DFT results

RPBE predicts that CsRbCd2F6 (space group Fm-3m) (+2% uniaxial strain along [111], other dimensions held) (remark: doubtful) has a hole conductivity effective mass (directional harmonic mean) of 1.034 m₀.

DFT (PBEsol) gives ZnS (space group P3m1) (-2.4% [0001] uniaxial strain) a hole conductivity effective mass (directional harmonic mean) of 0.373 m₀, an energy difference ΔE with respect to the unstrained lattice of 4.503 meV per atom and an axial stress under uniaxial loading (tensile positive) of -2.948 GPa. When unstrained ZnS (phase not stated) is measured, the hole mass is 0.59 m_e.

DFT (PBE) predicts that Al2TaNbO8 (space group C2/m) has a hole conductivity effective mass (directional harmonic mean) of 1.699 m₀.

DFT (PBEsol) predicts that Sr2HfTiO6 (space group Amm2) (ε_biax = -0.8% in the (001) plane) (remark: doubtful) has a hole conductivity effective mass (directional harmonic mean) of 1.317 m₀.

PBEsol+D3(BJ) gives Al4SbAs3 (space group P-43m) (-3% [001] uniaxial strain) a hole conductivity effective mass (directional harmonic mean) of 0.202 m₀, an energy difference ΔE with respect to the unstrained lattice of 4.192 meV per atom and an axial stress under uniaxial loading (tensile positive) of -1.792 GPa.

PBE+D3(BJ) gives Al4TeSeS2 (space group P3m1) a hole conductivity effective mass (directional harmonic mean) of 0.304 m₀, a shear modulus (VRH average) of 18.96 GPa, a VRH-averaged elastic modulus E of 47.33 GPa, a second-order elastic constant C11 of 94.85 GPa and a second-order elastic constant C12 of 24.63 GPa.

DFT (PBE) predicts that InAl3O6 (space group Cm) has a hole conductivity effective mass (directional harmonic mean) of 5.615 m₀.

WC predicts that HfZrO4 (space group P-4m2) (+3% [001] uniaxial strain) has a hole conductivity effective mass (directional harmonic mean) of 1.303 m₀.

r2SCAN meta-GGA predicts that Sc2AlN3 (space group P-3m1) has a hole conductivity effective mass (directional harmonic mean) of 0.441 m₀.

revPBE gives Na2SiO3 (space group Cmc21) (ε_biax = +1.2% in the (010) plane) (remark: doubtful) a hole conductivity effective mass (directional harmonic mean) of 3.357 m₀.

DFT (PBEsol) predicts that TaVO5 (space group P21/m) has a hole conductivity effective mass (directional harmonic mean) of 2.517 m₀.

optB88-vdW gives YScInN3 (space group C2/m) a hole conductivity effective mass (directional harmonic mean) of 0.496 m₀.

DFT (PBEsol) gives MgPbSSe (space group R3m) a hole conductivity effective mass (directional harmonic mean) of 0.283 m₀.

DFT (PBE) gives SnSi5C6 (space group P3m1) (+1.5% biaxial strain in the (0001) plane) a hole conductivity effective mass (directional harmonic mean) of 0.628 m₀, an energy difference ΔE with respect to the unstrained lattice of 7.665 meV per atom and a mean in-plane stress σ_∥ (positive = tensile) of 7.039 GPa.

DFT (PBE) predicts that SnSiO4 (space group Cmmm) (ε_biax = +1.5% in the (010) plane) has a hole conductivity effective mass (directional harmonic mean) of 1.419 m₀.

DFT (PBE) gives LaLuAl2O6 (space group I-42m) (+2% [110] uniaxial strain) (remark: doubtful) a hole conductivity effective mass (directional harmonic mean) of 3.048 m₀.